{"compound": "orthorhombic BaGa₂Se₄", "space_group": "No. 66", "method": "hybrid DFT (HSE06)", "theoretical direct band gap [eV]": 2.95}
{"compound": "FeTeSe", "space_group": "P213", "method": "DFT (r2SCAN)", "V/N [A^3/atom]": 22.2}